{"formula": "beta-Si3N4 (0001) surface bearing 6.0 NH2 and 6.0 NH per nm²", "case": "etch step (*N)2(*NH)SiF + HF(g) → (*N)2SiF2···*NH2 (HF adding across the Si-N back bond (to *NH), with a neighbouring group of the surface as the proton's relay), surface unit cell of 1.50 nm²", "xc": "r²SCAN+rVV10", "remark": "not checked against measurements; other bonds change too", "reaction energy referenced to the separated reactants [eV]": 0.05}
{"formula": "HCHO* → HCO* + H* on Rh(111) precovered with 3.0 CH2CHCH2/nm²", "case": "1.01 nm² surface supercell", "xc": "optB88-vdW//rev-vdW-DF2", "remark": "the same calculation in rev-vdW-DF2 missed its lab check on clean surfaces' barriers", "forward barrier Ea,fwd, referenced to the adsorbed reactant [eV]": 0.17, "activation barrier for the back reaction starting from separately adsorbed products [eV]": 0.65, "transition-state energy relative to that on the clean surface, both referenced to the gas phase [eV]": -0.03}
{"formula": "Q³ α-cristobalite SiO2(101) surface (4.9 SiOH nm⁻²)", "case": "band of the O-H stretch of OH bonded to Si (one mode per cell) at the reacting site after the step O-HfCl3* + iPrOH → O-HfCl2(OiPr)* + HCl (earlier: HfCl4 binds at O-H and loses Cl as HCl), 1.6 nm² supercell", "xc": "PBEsol", "remark": "another conformer than in r2SCAN+rVV10; the product may have lower forms", "average length of the stretching bonds [Å]": 0.977}
{"formula": "α-quartz GeO2", "sg": "P3_121, trigonal", "case": "Y incorporated on the Ge sublattice (YGe), charge 0, spin 1/2, about C1 symmetry, nucleus: Ge with 4 O at 1.73 to 1.74 Å, 4.43 Å from the atom with the most spin", "xc": "PBEsol on HSE06 geometries", "remark": "a lower, rearranged state exists; the isotropic part lacks core polarization", "isotropic hyperfine coupling A_iso of the ⁷³Ge nucleus [MHz]": 1.24, "⁷³Ge axial hyperfine parameter b (defined by A∥ = a + 2b) [MHz]": -0.02}
{"formula": "zinc blende GaAs", "sg": "F-43m, cubic", "case": "defect pair of Si incorporated on the Ga sublattice and O incorporated on the As sublattice (SiGa–OAs), charge -1, spin 1/2, about Cs symmetry, nucleus: O with 1 Si at 1.60 Å and 1 Ga at 1.95 Å, part of the defect, 2.95 Å from the atom with the most spin", "xc": "DD-PBE0 on HSE06 geometries", "remark": "this charge is never the stable one; rough, as it's sensitive to the k-mesh", "Fermi contact hyperfine coupling a_iso of ¹⁷O [MHz]": -2.16, "anisotropic ¹⁷O hyperfine coupling constant b (A∥ = a + 2b) [MHz]": -2.17}
{"formula": "amorphous In-Zn oxide (In:Zn = 1:5)", "case": "O atom (bonded to 1 In and 3 Zn; 3.86 Å from the defect) at an O vacancy holding one H (charge -1; as H on metal; the missing O was bonded to 1 In and 3 Zn; nearest metals Zn at 1.7 Å, Zn at 1.9 Å, In at 2.1 Å, Zn at 2.6 Å and Zn at 2.9 Å)", "xc": "LAK on r²SCAN geometries", "remark": "such values missed their lab check; a learned potential made the glass; it may ionize in a larger cell; metals trap two of the electrons, and in HSE06 such forms are almost never as stable as charge +1", "electric quadrupole coupling constant C_Q of the O-17 nucleus [MHz]": -2.51}
{"formula": "an O vacancy with added Cl near the interface of amorphous HfO2 on amorphous SiO2", "case": "0.3 Å into the amorphous HfO2 from interface 1", "xc": "HSE06", "remark": "one site in one model", "total spin magnetic moment (q = 0) [μ_B]": 1, "minimum bond length at the Cl atom (Cl–Si bond), charge state 0 [Å]": 2.058, "IAO charge on the chlorine atom (q = 0) [e]": -0.17, "largest Hirshfeld atomic magnetic moment, on Hf, in charge state 0 [μ_B]": 0.48}
{"formula": "fourth transition state in the aqueous cleavage of the Si-Si bond of SiHF-Si on an edge of a ten-atom cage cut from silicon and capped with H, as on a (100) face (a cluster model of silicon) by F⁻ with NH4⁺", "case": "3 further explicit waters, etchant at 1 mol/L, its parts already together, associative path; at this point: H transfer", "xc": "B3LYP-D4/C-PCM", "internuclear distance of the scissile Si–Si bond to the leaving group [Å]": 4.365, "imag. freq. (abs. value) [1/cm]": 900}
{"formula": "NH3 adsorbed on a (211) iridium surface already carrying 1.6 acetylacetonate groups per square nanometer", "case": "1.82 nm² cell, acac: acetylacetonate", "xc": "rev-vdW-DF2", "remark": "the layer rearranges into a lower form than its reference; the search may have missed a lower arrangement of the layer", "q_Bader(ads) [e]": 0.23, "Δφ on adsorption [eV]": -0.30, "ω_max of the adsorbate (harmonic) [1/cm]": 3441}
{"formula": "clean Si(001)-2×1, with one C atom just under the site", "case": "reaction PH3(g) → PH2* + H* (dissociative adsorption) at the two atoms of one dimer (bare Si and bare Si), 2.36 nm² cell", "xc": "transition-state theory on HSE06-D3(BJ)//r²SCAN+rVV10", "remark": "r2SCAN+rVV10 missed its lab check on barriers; the adsorbed state is at another site", "lg(k/s⁻¹), adsorbed state → TS, at 400 °C": 7.5}
{"formula": "amorphous ternary oxide containing indium and zinc in a mole ratio of 1 to 3", "case": "O atom (bonded to 3 Zn; 2.91 Å from the defect) at an O vacancy with one H 3.7 Å away (charge -1; as H on metal; the missing O was bonded to 4 Zn; the metals nearest to the vacant site are Zn at 1.3 Å, Zn at 1.7 Å, Zn at 1.7 Å, Zn at 2.8 Å and In at 3.3 Å)", "xc": "r2SCAN", "remark": "such values missed their lab check; a learned potential made the glass; it may ionize in a larger cell; metals trap two of the electrons, and in HSE06 such forms are almost never as stable as charge +1; includes a lasting rearrangement of the glass", "electric quadrupole coupling constant C_Q of the O-17 nucleus [MHz]": -2.75, "quadrupole asymmetry parameter η": 0.63}
{"formula": "freestanding Ga2O3 membrane with (100) faces and 6 cation layers, taken from the β polymorph (C2/m)", "case": "Miller-indexed on a 12.2 × 3.0 × 5.8 Å cell, 2×1 surface supercell, no adsorbates, 1 Al replacing Ga per 35 Å² cell in the outermost cation layer", "xc": "r²SCAN+rVV10", "remark": "not checked against measurements", "solution energy (taking up corundum and giving off β-Ga2O3) [eV per Al]": 0.274, "change in vacuum-level discontinuity on dopant incorporation (surface near the dopants minus remote surface) [eV]": -0.05}